Simulation summary

Sn solute at the Σ19(116)[1-10] symmetric tilt GB in bcc Mo, sitting substitutionally on Mo positions, solute excess counted as 3.27 solute atoms per nm² by r2SCAN (remark: the solute changed the boundary's structure) → closest Sn-Mo approach 2.72 Å, Bader-analysis charge state of the tin solute (negative = electrons gained) -0.19 e, segregation-induced normal expansion of the grain boundary, relative to the undecorated boundary 0.10 Å